When the reaction [C4H12NSi]* + Hf(NMe2)4 → NMe2* + [C4H12NSi]Hf(NMe2)3* (Hf(NMe2)4 = tetrakis(dimethylamido)hafnium) at a full inhibitor layer of (dimethylamino)trimethylsilane (bound by SiMe3(NMe2) → SiC4H12N* + CH3*; 0.9 per nm²) on bare amorphous Al2O3 substrate (simulation cell cross-section 1.11 nm²) is calculated with r2SCAN+rVV10 (remark: not checked against measurements; a higher saddle may lie on the way; an unconfirmed saddle; one patch of a glass that a learned potential made), the transition-state energy relative to the separated reactants is 0.02 eV and the ΔE‡ (from the adsorbed state) is 1.12 eV. We ran LDA on r2SCAN geometries on shear displacement of 1/2[1-10] across the (111) slip plane in germanium (space group Fd-3m) (shuffle set, normal strain of −3% (negative = compressive), energies as enthalpies at that constant normal stress) (remark: not checked against measurements) and found that its γ_usf with in-plane atomic positions held fixed and relaxation along the plane normal is 1266 mJ/m². When randomly distributed substitutional N on C sites in titanium(IV) carbide (space group Fm-3m) (c = 2.9/100 per lattice site, or 6% relative to C sites only) is calculated with PBEsol, the typical nearest-neighbor distance d(N–N) is 4.55 Å, the typical shortest N–C distance for each N atom is 3.02 Å, the typical shortest N–Ti distance for each N atom is 2.14 Å, the typical nearest-neighbor distance d(C–C) is 3.03 Å, the typical shortest C–Ti distance for each C atom is 2.14 Å and the typical nearest-neighbor distance d(Ti–Ti) is 3.03 Å. We ran rev-vdW-DF2 on the reaction cyclo[CCCH2CHCHCHCHCH]* → CH2CHCHCHCHCHCC* on Cu(111) and found that its d(C–C) at the saddle point for the bond being cleaved is 2.36 Å, its modulus of the imaginary harmonic frequency of the transition structure on a rigid slab is 173 1/cm, its q_ads(TS), net Bader charge is -0.54 e and its ZPE(TS) − ZPE(reactant state) is -0.04 eV. We ran scalar-relativistic PBE0 on an isolated pair of neutral Sc and Tc atoms (lowest electronic state found, head-on collision, by centre-of-mass energy) (remark: not checked against measurements) and found that its apsis of the collision at 1 eV is 1.597 Å, its apsis of the collision at 3 eV is 1.528 Å, its apsis of the collision at 10 eV is 1.399 Å, its apsis of the collision at 30 eV is 1.231 Å, its apsis of the collision at 100 eV is 1.006 Å and its apsis of the collision at 300 eV is 0.800 Å. We ran PBEsol on the band of the Mo-Cl stretch of Cl bonded to Mo (mixed with the skeletal bend at Mo bonded to Cl and three O; one mode per cell) at the reacting site after the step O-H* + MoO2Cl2 → O-MoO2Cl* + HCl on dimerized Si(100)-(2×1) slab with one Si–OH and one Si–H bond per dimer (all Si–OH on the same side of the row) (supercell cross-section 1.2 nm²) (remark: not checked against measurements; the product may have lower forms) and found that its absolute IR intensity A per cell (E-field perpendicular to the surface) is 24 km/mol. When an O atom (bonded to 1 In and 4 Zn at 2.00 to 2.22 Å) in amorphous In-Zn oxide (In:Zn = 1:3) (defect-free, quenched sample 2) is calculated with r2SCAN (remark: such values missed their lab check; a learned potential made the glass), the ¹⁷O quadrupolar coupling constant C_Q is 0.67 MHz and the quadrupole asymmetry parameter η is 0.53. We ran r2SCAN+rVV10 on Ti(OMe)4 adsorbed on α-cristobalite SiO2(101) with 2.4 OSiMe3 and 2.4 OH per nm² (molecularly adsorbed at 0.61 per nm²) (remark: not checked against measurements; one of several forms of this termination; counts from the monomer, though the vapour can be largely dimers) and found that its adsorption energy E_ads (negative = exothermic) is -0.95 eV. We ran transition-state theory on rev-vdW-DF2//r2SCAN+rVV10 (no better than guessing on published processes) on the initial uptake of tricarbonyl(trimethylenemethane)ruthenium after the inhibitor butanal (100 Pa; a layer with a one-molecule gap in each cell wherever it stays) on Ru(0001) (bare) versus SiOCH, represented by methylated amorphous SiO2 with 2.8 Si–CH3 and 1.4 OH per nm² (precursor pressure of 10 Pa) (remark: this method missed its lab check on sticking probabilities; first steps on ideal surfaces, not a film's selectivity; one patch of a glass that a learned potential made; the slab may have a lower form; this approach missed its lab check on selectivity; uptake on Ru(0001) is rough; uptake on SiOCH may be too low) and found that its orders of magnitude by which uptake on Ru(0001) is faster than on SiOCH at 150 °C is 7.0. We ran RPBE//rev-vdW-DF2 on CH3C(O)2CHC(CH3)O(ad) → acac(ad) + O(ad) on cobalt (0001) (acac: acetylacetonate) (remark: not checked against measurements) and found that its reaction energy relative to isolated adsorbed species, without coadsorbate interactions is -0.77 eV. We ran harmonic transition-state theory on optB88-vdW//rev-vdW-DF2 on the reaction MeCpH* → (MeCp)* + H* on Al/Sc-terminated Al3Sc(111) (MeCpH: 1-methylcyclopentadiene) (remark: the same calculation in rev-vdW-DF2 missed its lab check on barriers) and found that its log10 k_fwd (s⁻¹) at 200 °C is 10.6, its log10 k_fwd (s⁻¹) at 300 °C is 11.0, its log10 k_fwd (s⁻¹) at 400 °C is 11.3, its log10 of the reverse rate constant in s⁻¹ at 300 °C, per site at unit coverages is 2.6 and its reactive sticking coefficient at 300 °C (log10) is 0.0. When gaseous CoCp(C2H4)2 (name: (cyclopentadienyl)bis(ethylene)cobalt) is calculated with r2SCAN-D4//ωB97X-D3(BJ) (remark: not checked against measurements; the double hybrid and the other functionals disagree), the ionization energy (adiabatic) is 6.64 eV, the adiabatic electron affinity is 0.29 eV and the vertical detachment energy of the anion is 0.80 eV. When a vacancy of Hf in HfO2 (space group Pca21) (net spin 0 μB at charge 0 and 1 μB at charge -1) is calculated with HISS (remark: the same atoms are lower as another defect; a lower electronic state was found; the carrier changes its orbital on the way; one vibration describes it poorly; such barriers missed their lab check, and real ones can be far lower), the Marcus-theory energy barrier to electron capture, initial charge 0 is 0.07 eV, the Eb,p (classical, CC diagram, q = -1 before capture) is 0.40 eV and the Marcus barrier height for hole trapping at the defect with charge -1 is 0.19 eV. We ran r2SCAN on an O atom (bonded to 2 Ga and 1 Zn; 3.71 Å from the defect) at an O vacancy (charge 0; the missing O was bonded to 2 Ga and 1 Zn; nearest metals Ga at 1.6 Å, Ga at 1.6 Å, Zn at 2.0 Å, Zn at 3.8 Å and In at 3.8 Å) in amorphous InGaZnO4 (remark: not checked against measurements; a learned potential made the glass; with the core hole its sign may differ) and found that its O 1s BE shift (initial state only) vs. mean O BE of the defect-free film is 0.31 eV and its O 1s BE shift (initial state only, same atom, defective minus pristine) is 0.01 eV. We ran r2SCAN ΔSCF on r2SCAN+rVV10 geometries on a surface Ni atom (bonded to H and 5 Si, and to Si of the adsorbate; 0.2 Å above the adsorbate-free surface's top heavy atom) beside intact adsorbed SiH3(NiPr2) on bare, unpassivated NiSi(010) (space group No. 62, Pnma setting, b shortest) (adsorbed at an areal density of 0.89/nm²) (remark: its lab check passed, but had no case like this; the thin slab distorts; the surface is metastable, as it has a lower form) and found that its Ni 2p3/2 binding energy shift relative to the substrate peak is -0.49 eV, its ΔBE_initial(Ni 2p3/2) vs. substrate peak is -0.29 eV and its relaxation contribution to the Ni 2p3/2 chemical shift with respect to the substrate peak is -0.20 eV. We ran ωB97M-V//ωB97X-D3(BJ) on the Ir(NO)⁻ + CO dissociation channel of gas-phase Ir(CO)(NO)⁻ (remark: not checked against measurements; the double hybrid and the other functionals disagree; spin-contaminated) and found that its D(0 K) is 2.50 eV. When an ordered monolayer of the phosphonic acid C6H7O3P (R-PO(OH)2 → RPO3* + H2, R = phenyl) on pristine W(110) (4.72 molecules per square nanometre, with 2 in the computational cell) is calculated with BEEF-vdW on rev-vdW-DF2 geometries (remark: not checked against measurements), the ΔE_rxn per molecule (vs uncoated surface + gas, negative if favourable) is -3.19 eV and the bare-substrate work function is 5.06 eV. We ran r2SCAN (VASP) on Ta on Al's site at the coherent twin boundary on (111) in Al (space group Fm-3m) (relative to its site in the bulk) (remark: not checked against measurements; the reference site may not be converged) and found that its site energy ΔE in a hexagonal (ABA) stacking environment, 0.0 Å from the central plane of the planar defect is -0.059 eV, its site energy at 2.3 Å from the fault center (cubic stacking) is 0.106 eV, its site energy at 4.6 Å from the fault center (cubic stacking) is 0.073 eV and its site energy at 6.9 Å from the fault center (cubic stacking) is 0.076 eV. We ran PBEsol on HSE06 geometries on the complex formed by interstitial O and interstitial O in monoclinic zirconium(IV) oxide (space group P2_1/c) (charge +1, spin 1/2, about C1 symmetry, nucleus: O with 3 Zr at 2.07 to 2.15 Å and 1 O at 2.24 Å, 2.24 Å from the atom with the most spin) and found that its isotropic ¹⁷O hyperfine constant A_iso is -18.9 MHz, its ¹⁷O anisotropic hfi parameter (A∥ − a)/2 is -26.9 MHz, its electric quadrupole interaction constant eQV_zz/h of O-17 is -1.75 MHz and its site spin magnetisation (Voronoi-cell integration) is 0.170 electrons. When gaseous RhCl2Br⁺ (quartet, cation of: bromodichlororhodium) is calculated with r2SCAN-D4//ωB97X-D3(BJ) (remark: a ground state's spin is unsure), the doublet–quartet electronic energy gap (ED − EQ) is 0.34 eV. We ran DD-RSH-CAM + a hydrogenic model with r2SCAN's band mass on Mg at the Al position in AlIn3As4 (space group P-43m) (ordered alloy) (remark: spin-orbit coupling matters here, and is left out; this method missed its lab check) and found that its (0/-1) level relative to the valence band maximum is 0.04 eV and its (0/-1) level's depth below the conduction band minimum is 1.11 eV. We ran r2SCAN-D4//ωB97X-D3(BJ) on electron-impact ion-pair formation from gas-phase BaF2 giving BaF⁺ and F⁻ (remark: not checked against measurements) and found that its 0 K thermochemical limit for the reaction is 7.47 eV. We ran ωB97X-D3(BJ) on gaseous Ge(OH)3⁻ (singlet, anion of: trihydroxogermanium) and found that its ZPE correction is 1.081 eV, its min. harmonic vib. freq. is 171 1/cm and its maximum harmonic wavenumber ν̃_max is 3850 1/cm. We ran PBEsol on Zn on C's site in 3C-SiC (space group F-43m) (charge +1, 3 unpaired electrons) (remark: its small supercell probably lowers the symmetry; from a small supercell, whose images affect the defect strongly) and found that its diagonal element of the isotropic on-site force-constant matrix of Zn is 14.7 eV/Å². We ran ωB97M-V//ωB97X-D3(BJ) on the gas-phase dissociative electron attachment e⁻ + ZrCl(OH)2 → Zr(OH)2 + Cl⁻ (remark: not checked against measurements; a ground state's spin is unsure) and found that its 0 K thermochemical limit for the reaction is 1.93 eV. When gold dialuminide (space group Fm-3m) is calculated with r2SCAN, the unit-cell parameter a is 6.005 Å. Experiment gives it a = 6.012 Å (fluorite). We ran B2GP-PLYP-D3(BJ)//ωB97X-D3(BJ) on the gas-phase dissociative electron attachment e⁻ + Ge(OH)(dmamp) → Ge(dmamp) + OH⁻ (dmamp: 1-dimethylamino-2-methyl-2-propoxo) (remark: not checked against measurements) and found that its 0 K thermochemical limit for the reaction is 2.71 eV. We ran r2SCAN-D4//PBE0-D3(BJ) on the gas-phase reaction BH2(CF3) → BH2 + CF3 (remark: not checked against measurements) and found that its DH_298 (bond dissociation enthalpy) is 399.7 kJ/mol. When an additional N atom in a-TiSi (mean over sampled cells, zero-point vibrations neglected) is calculated with RPBE on rescaled r2SCAN geometries (remark: not checked against measurements; a site's energy may be too low, if the glass itself settled; for H in metallic glasses such barriers are mostly above the measured ones; a learned potential made the glass), the diffusion activation energy is 2.13 eV. When the splitting of surface-bound Al(CH3) into one aluminum adatom and adsorbed CH3 on the (111) face of nickel is calculated with harmonic transition-state theory on optB88-vdW//rev-vdW-DF2 (remark: the same calculation in rev-vdW-DF2 missed its lab check on barriers), the log10 k_fwd (s⁻¹) at 200 °C is -1.2, the log10 k_fwd (s⁻¹) at 300 °C is 1.1, the log10 k_fwd (s⁻¹) at 400 °C is 2.7 and the log10 of the reverse rate constant in s⁻¹ at 300 °C, per site at unit coverages is 8.0. We ran PBEsol on r2SCAN+rVV10 geometries on Al-substituted anatase TiO2 with 2 Al on the Ti sublattice and 1 vacancy on the O sublattice per 8 f.u. (lowest arrangement found, (001) film at 0% biaxial strain, space group P-1, the ideal anatase cell's axes a ≤ b) (remark: this method missed its lab check; the anatase cell is partly reconstructed) and found that its a-axis high-frequency permittivity ε∞ is 5.53, its clamped-ion permittivity along the b axis is 5.55 and its ε∞ along c is 5.57. When an In atom (bonded to 6 O at 2.12 to 2.27 Å) in amorphous indium gallium zinc oxide with an atomic ratio of In:Ga:Zn = 3:2:1 (pristine, quenched model 2) is calculated with HSE06 on r2SCAN geometries (remark: such values missed their lab check, which had only other elements; a learned potential made the glass), the C_Q(¹¹⁵In) is 165 MHz.